First-principles data

oxygen vacancy near the HfO2/Ge(001) interface, 0.2 Å into the amorphous HfO2 from interface 2, the lower (001) face of Ge against HfO2, at a site bonded to 2 Ge + 1 Hf | DFT (r2SCAN) (remark: one site in one model; one charge is only metastable; includes a wider rearrangement of the stack; the carrier is trapped on other atoms nearby; a lower structure may be missing; the same calculation in HSE06 missed its lab check) | thermodynamic charge-state transition energy (+2/+1) from the top of the germanium valence band -0.19 eV
interstitial H atom near the interface of a GeO2 layer on Ge(110), 0.9 Å into the amorphous GeO2 from interface 2, bonded to 1 O at charge +1, bonded to 1 O at charge -1 | DFT (r2SCAN) (remark: one site in one model; one charge is only metastable; the H stays a proton, with its electrons on the stack's own atoms; the same calculation in HSE06 missed its lab check) | thermodynamic charge-state transition energy (+1/0) from the top of the germanium valence band 0.54 eV